First-principles data

Fluorine incorporated on the sulfur sublattice next to nitrogen incorporated on the sulfur sublattice in 2H-molybdenum disulfide in P63/mmc (2H polytype, at the measured lattice, charge 0, C3v symmetry, local vibrational mode: the highest of 3) was studied in r²SCAN, where its isotope shift of the harmonic wavenumber (¹⁵N in place of ¹⁴N at the defect's N) equals -16.4 cm-1. polar Pca2₁ HfO2 containing Ca on 6.25% of cation sites together with compensating O-site vacancies on 3.12% of O sites ((001) film at +2% biaxial strain, one quasi-random Hf30Ca2O62 cell, uniform polarization reversal with the polar and spacer layers swapping roles) was studied in r2SCAN+rVV10 (remark: this method missed its lab check; real films switch at far lower fields), where its intrinsic coercive field from the path's steepest slope (forward) equals 14.8 MV/cm and its intrinsic coercive field from the path's steepest slope (backward) equals 15.6 MV/cm. Within rev-vdW-DF2 with spin-orbit coupling, a 4-layer stack of GaS in AbbA BaaB AbbA BaaB stacking (sites lettered from the bottom, anions in capitals) (remark: not checked against measurements) is found to have a valence band maximum relative to the vacuum above (at 0.10 of the way from Γ to K) of -5.933 eV, a share of the valence band maximum on layer 1 from the bottom of 14 %, a share of the valence band maximum on layer 2 from the bottom of 36 %, a share of the valence band maximum on layer 3 from the bottom of 36 %, a share of the valence band maximum on layer 4 from the bottom of 14 % and a conduction band minimum relative to the vacuum above (at Γ) of -4.169 eV. Within ωB97M-V/C-PCM//B3LYP-D4, H3PO4-mediated Al–Sb bond scission in the AlSb model cluster AlCl2(H2O)-SbH2 in water (3 further explicit waters, etchant at 1 mol/L, a path on which the metal first binds the new group) (remark: this method missed its lab check; the metal has fewer neighbors than in many solids, so may react far more easily than its film; the metal may hold too few waters; ωB97M-V's barriers on metals are below measured ones) is found to have a Gibbs energy barrier at 25 °C (largest rise from the reactants or any minimum reached first) of 32.1 kJ/mol and a log10 of the Eyring rate per bond in s⁻¹ (25 °C, 1 mol/L of etchant) of 7.2. CH3CH2O on Rh(111) with 3.0 preadsorbed CH2CHCH2 per nm² (1.01 nm² cell) was studied in rev-vdW-DF2 (remark: this method missed its lab check on clean surfaces), where its formation energy (against CH4(g), H2O(g) and H2(g)) equals 1.38 eV and its change in adsorption energy from the clean surface (positive if weaker) equals 0.19 eV. Within r2SCAN with a full core hole, an O atom (of a hydroxyl; neighbours In at 2.13 Å (which has 5 O), Zn at 2.16 Å (4 O), In at 2.22 Å (5 O); H at 0.976 Å; 0.98 Å from the defect) at interstitial H (charge +1; as a hydroxyl; nearest metals In at 2.6 Å, In at 2.7 Å, Zn at 2.9 Å, In at 3.2 Å and In at 3.3 Å) in amorphous In-Ga-Zn oxide (In:Ga:Zn = 4:2:3) (remark: such values missed their lab check; a learned potential made the glass) is found to have a shift of the onset of the O K-edge absorption (relative to the same atom without the defect) of 2.51 eV and a shift of the centroid of the O K-edge absorption (relative to the same atom without the defect) of 0.98 eV. Within r²SCAN, R3m InGaZnO4 with Ta substituted for 6.25% of the Zn atoms (7.7×10²⁰ cm⁻³) (crystal with Ga and Zn in separate layers, periodic array of neutral dopants, at the undoped r2SCAN lattice, site symmetry m, no spin-orbit coupling) (remark: the same calculation in HSE06 missed its lab check) is found to have a rise of the absorption edge (undoped host with as many electrons in rigid bands) of 1.749 eV, an optical effective mass (undoped host with as many electrons in rigid bands) of 0.607 m_e and a unscreened plasma energy (undoped host with as many electrons in rigid bands) of 2.29 eV. Those unreacted O-H bonds that were held in place (4 per cell) around the step O-H* + SiMe3(NMe2) → O-SiMe3* + HNMe2 on hydroxylated (0001) face of wurtzite-phase ZnO with bridging OH at an areal density of 5.6 nm⁻² (1.1 nm² cell) was studied in finite-field PBEsol (remark: not checked against measurements; the slab has an unscreened polarization field; the product may have lower forms; each bond is taken as a local mode), where its summed infrared intensity of their stretches (after the step, field normal to the surface) equals 8 km/mol. Chlorine incorporated on the oxygen sublattice next to yttrium incorporated on the zirconium sublattice in monoclinic zirconia (charge -1, spin 1/2, on the O site with 3 Zr at a mean 2.09 Å, about C1 symmetry, nucleus: Zr with 7 O at 2.00 to 2.34 Å, 3.29 Å from the atom with the most spin) was studied in HSE (remark: not checked against measurements), where its quadrupole coupling eQVzz/h of ⁹¹Zr equals 24.3 MHz and its field-gradient asymmetry η equals 0.49. Within r2SCAN+rVV10 on rescaled r2SCAN geometries, interstitial chlorine in Nb4N3 in I4/mmm (most stable site, Cl next to 6 Nb and 12 N, Cl taken from HCl with release of H2) (remark: not checked against measurements) is found to have a solution energy (without zero-point energy) of 3.30 eV and a solution energy (with zero-point energy from r2SCAN) of 3.31 eV. An In atom (bonded to 5 O; to 6 O without the defect; 3.61 Å from the defect) at an O vacancy with one H 3.5 Å away (charge -1; as H on metal; the missing O was bonded to 1 In and 3 Zn; the metals nearest to the vacant site are Zn at 1.5 Å, Zn at 2.0 Å, Zn at 2.1 Å, In at 2.1 Å and In at 3.5 Å) in amorphous In-Zn oxide (In:Zn = 1:3) was studied in r²SCAN (remark: not checked against measurements; a learned potential made the glass; it may ionize in a larger cell; metals trap two of the electrons, and in HSE06 such forms are almost never as stable as charge +1; without the cell's charged background, about 0.2 eV higher per unit of positive charge; with the core hole its sign may differ), where its initial-state In 1s binding-energy shift (relative to its element's mean in the defect-free film) equals -0.29 eV and its initial-state In 1s binding-energy shift (relative to the same atom without the defect) equals 0.10 eV. diamond (Fd-3m) with Ga on 1.56% of the C sites (2.8×10²¹ cm⁻³) (periodic array of neutral dopants, at the undoped r2SCAN lattice, no spin-orbit coupling) was studied in LAK on r2SCAN geometries (remark: not checked against measurements; its carriers are neither clearly free nor bound), where its magnetic moment per dopant equals 0.18 μB, its magnetic moment on Ga equals 0.03 μB and its magnetic moment on Ga's neighbors equals 0.06 μB. adsorbed CH3CH2CH2C → adsorbed CH3CH2CHC + adsorbed H on η2-CuAl(001) with Al/Cu termination, lattice axes labelled so that b < c < a was studied in optB88-vdW//rev-vdW-DF2 (remark: the same calculation in rev-vdW-DF2 missed its lab check), where its activation barrier from the adsorbed reactant equals 1.12 eV. Within r2SCAN with HSE06 band edges, cobalt incorporated on the carbon sublattice in Si2CN4 (silicon carbodiimide nitride) in Aea2 (with chemical potentials relative to the elements of 0 eV for Co and 0 eV for C) (remark: not converged with the cell's size; the host itself is unstable; the chemical potentials are unsure; not checked against measurements) is found to have a formation energy with Fermi level at valence band top (charge +2) of 3.33 eV. Within HSE, barium incorporated on the hafnium sublattice next to interstitial hydrogen in m-hafnium oxide (net spin 1 μB at charge -2 and 0 μB at charge -3) (remark: one charge is never the lowest (negative U); the host also self-traps holes; such barriers missed their lab check, and real ones can be far lower) is found to have a Marcus capture barrier (hole capture at charge -3) of 0.09 eV. Al(CH3)3 adsorbate on Ru(10-15) with a preadsorbed Me-amd density of 2.4 nm⁻² (1.69 nm² cell, Me-amd: N,N'-dimethylacetamidinate) was studied in rev-vdW-DF2 (remark: an adsorbed state may be short-lived; it may split as it lands), where its net Bader charge on the adsorbate equals 0.27 e, its work function change on adsorption equals -0.06 eV and its highest harmonic wavenumber of the adsorbate equals 3036 cm-1. Within r2SCAN+rVV10, the reaction YI2* + F* → Y vacancy + YFI2(g) at a top Y atom (originally bonded to 3 O and 3 F) on fluorinated (111) facet of bixbyite Y2O3 carrying 3.1 F per square nanometre (1.94 nm² cell) (remark: not checked against measurements; a state may be metastable) is found to have a desorption energy of the etch product of 8.50 eV. Within r2SCAN+rVV10, GaMe3 adsorbed on GaN(10-10), with one F on each top Ga and one H on each top N (coverage 1.01 per nm², reacted: split into GaC2H6F (with F from the surface, on F) and CH3 (on Ga), 1 Ga-C bond opened) (remark: not checked against measurements; other products may be lower) is found to have a reactive adsorption energy from the gas (negative if exothermic) of -1.78 eV. Within rev-vdW-DF2, the band of the O-H stretch of weakly hydrogen-bonded OH bonded to Si (one mode per cell) at the reacting site after the step O-H* + Hf(NMe2)4 → O-Hf(NMe2)3* + HNMe2 on OH-functionalized 4H-SiC(0001) with one group per top-layer Si atom (1.0 nm² cell) (remark: not checked against measurements; an idealized termination; the product may have lower forms) is found to have an infrared intensity (per cell, field normal to the surface) of 17 km/mol. Within harmonic transition-state theory on RPBE//rev-vdW-DF2, the dissociation of adsorbed CH3CH2OH into adsorbed CH3CH2O and H on CH2CHCH2-precovered Mo(110) (2.7 CH2CHCH2 per nm²) (1.12 nm² cell) (remark: any barrier to entering the layer is left out) is found to have a log10 of the reaction probability per collision from the gas (300 °C, if the layer doesn't block it) of -7.7. An O atom (bonded to 1 In, 1 Ga and 2 Zn; 3.96 Å from the defect) at an O vacancy with one H 2.3 Å away (charge -1; as H on metal; the missing O was bonded to 3 In and 1 Ga; the metals nearest to the vacant site are In at 1.9 Å, In at 1.9 Å, Ga at 2.1 Å, In at 2.6 Å and Ga at 3.6 Å) in InGaZnO4 in the amorphous phase was studied in HSE06 on r2SCAN geometries (remark: such values missed their lab check; a learned potential made the glass; it may ionize in a larger cell; metals trap two of the electrons, and in HSE06 such forms are almost never as stable as charge +1; the sign means little, as η is near 1), where its quadrupole coupling C_Q of ¹⁷O equals -2.80 MHz. Within transition-state theory on HSE06-D3(BJ)//r2SCAN+rVV10, the etch step (*Si)3SiBr + H2O(g) → (*Si)3Si(OH) + HBr(g) (H2O replacing Br) on Br-covered Si(111) with one adatom bound to each topmost Si (1.15 nm² cell) (remark: r2SCAN+rVV10 missed its lab check on barriers; a higher saddle may lie on the way) is found to have a log10 of the rate of crossing the barrier in s⁻¹ (from the gas at 1 Torr, per free site, 25 °C) of -24.5, a log10 of the rate of crossing the barrier in s⁻¹ (from the gas at 1 Torr, per free site, 250 °C) of -13.4, a log10 of the rate of crossing the barrier in s⁻¹ (from the gas at 1 Torr, per free site, 600 °C) of -7.4 and a log10 of the rate constant of crossing the barrier in s⁻¹ (from the adsorbed state, 25 °C) of -18.4. Within HSE06-D3(BJ)//r2SCAN+rVV10 with a ωB97M-V cluster correction, the reaction O-Sc(C5H5)2* + H2O → O-Sc(C5H5)(OH)* + CpH (co-reactant's ligand exchange; following O-H* + ScCp3 → O-Sc(C5H5)2* + CpH; the grafted Sc is bonded to one O and one OH of the surface) on low-cristobalite SiO2(101) carrying 4.9 single (Q³) SiOH groups per 100 Å² (1.63 nm² cell) (remark: not checked against measurements; includes a rearrangement of the surface) is found to have an adsorption energy before reaction (negative if bound) of -1.10 eV. Within HSE06 on r2SCAN geometries, an O atom (bonded to 1 In, 1 Ga and 1 Zn; 3.17 Å from the defect) at an O vacancy (charge 0; the missing O was bonded to 1 In and 2 Ga; nearest metals Ga at 1.6 Å, Ga at 1.6 Å, In at 2.9 Å, Ga at 3.1 Å and Zn at 3.1 Å) in non-crystalline In–Ga–Zn oxide with [In]:[Ga]:[Zn] = 1:2:1 (remark: such values missed their lab check; a learned potential made the glass) is found to have a quadrupole coupling C_Q of ¹⁷O of 5.48 MHz. An O atom (bonded to 4 Zn; 3.06 Å from the defect) at interstitial H (charge +1; as a hydroxyl; nearest metals Ga at 2.4 Å, Zn at 2.5 Å, Zn at 2.5 Å, Zn at 2.7 Å and Zn at 2.7 Å) in amorphous ternary oxide containing gallium and zinc in a mole ratio of 1 to 2 was studied in r²SCAN (remark: such values missed their lab check; a learned potential made the glass; includes a lasting rearrangement of the glass), where its quadrupole coupling C_Q of ¹⁷O equals -1.62 MHz and its field-gradient asymmetry η equals 0.76. Within transition-state theory on r2SCAN+rVV10, the reaction Si-Si + H2 → Si-H + H-Si of one molecule with one Si-Si bond in amorphous SiOₓ with x = 1.75 (modelled as Si40O70) (at one 2.35 Å bond picked as typical, with the attacked Si bonded to 3 O and 1 Si, and the leaving Si to 3 O and 1 Si at angles of 105°, 112° and 116° to the bond) (remark: not checked against measurements; the glass is a bond-switching model; other bonds change too; no tunnelling or back reaction) is found to have a log10 of the prefactor in s⁻¹ (including the zero-point term, 25 °C) of 9.4, a log10 of the rate constant in s⁻¹ (once the molecule is beside the bond, 400 °C) of -11.4, a log10 of the rate per bond in s⁻¹ (in equilibrium with the gas at 1 bar, 400 °C) of -14.5, a log10 of the prefactor in s⁻¹ (including the zero-point term, 400 °C) of 9.6, a log10 of the rate constant in s⁻¹ (once the molecule is beside the bond, 900 °C) of -2.5 and a log10 of the rate per bond in s⁻¹ (in equilibrium with the gas at 1 bar, 900 °C) of -5.7. Within transition-state theory on RPBE//r2SCAN+rVV10, the reaction MoO2Cl2 → MoO2Cl* + Cl* (dissociative adsorption) on bare cubic TaN(100), distorted (1.54 nm² cell) (remark: r2SCAN+rVV10 missed its lab check on barriers; its electronic state is in doubt; other bonds change too; the ideal slab's distortion is peculiar to this cell; the saddle may be that of another motion) is found to have a log10 of the rate constant of crossing the barrier in s⁻¹ (from the adsorbed state, 100 °C) of -1.0, a log10 of the rate constant of crossing the barrier in s⁻¹ (from the adsorbed state, 200 °C) of 1.9, a log10 of the rate constant of crossing the barrier in s⁻¹ (from the adsorbed state, 300 °C) of 3.8 and a log10 of the rate constant of crossing the barrier in s⁻¹ (from the adsorbed state, 400 °C) of 5.1. the reaction SiH3N(CH3)2* → N(CH3)2* + SiH3* on Ru/Si-terminated CsCl-type RuSi(110) precovered with 12.3 O per nm² (0.97 nm² cell) was studied in rev-vdW-DF2 (remark: this method missed its lab check on clean surfaces' barriers; the surface itself rearranges; the layer rearranges into a lower form than its reference; an adsorbed state may be short-lived; it may split as it lands; counts from the reactant's rearranged layer; the top may be too high, as its layer is in a higher form than the reactant's; the search may have missed a lower arrangement of the layer; may include a further rebuilding of the surface), where its activation barrier from the adsorbed reactant equals 1.98 eV. substitutional Mo on an Al site near the amorphous Al2O3/amorphous InGa3Zn2O8 interface (0.0 Å into the amorphous InGa3Zn2O8 from interface 1, at a site bonded to 5 O, Fermi level at the VBM of amorphous InGa3Zn2O8, against bcc Mo and fcc Al) was studied in r²SCAN (remark: one site in one model; not checked against measurements), where its formation energy (charge +3) equals 0.18 eV, its formation energy (charge +2) equals 0.81 eV and its formation energy (charge +1) equals 2.52 eV. Within r²SCAN, an In atom (bonded to 5 O at 2.05 to 2.24 Å) in non-crystalline In–Ga–Zn oxide with [In]:[Ga]:[Zn] = 3:1:1 (defect-free, quenched sample 8) (remark: such values missed their lab check, which had only other elements; a learned potential made the glass) is found to have a quadrupole coupling C_Q of ¹¹⁵In of -244 MHz and a field-gradient asymmetry η of 0.06. Within B3LYP-D4/C-PCM, the aqueous oxidation of the Si-H bond of Si(OSiH3)(SiH3)2-H (a cluster model of silicon's native oxide) by ClO⁻ (3 further explicit waters, etchant at 1 mol/L, multistep oxidation) (remark: this method missed its lab check; only the oxidant's O transfer was searched, and its Cl transfer may be much faster) is found to have a Gibbs energy rise at 25 °C (between the two points that set ωB97M-V's barrier) of 61.0 kJ/mol. Within HSE, C on O's site next to interstitial H in bixbyite In2O3 in Ia-3 (net spin 1 μB at charge 0 and 0 μB at charge -1) (remark: one charge is never the lowest (negative U)) is found to have a mass-weighted displacement ΔQ between the charge states (0/-1) of 3.05 amu^½ Å and a largest displacement of an atom between the charge states (0/-1) of 0.51 Å.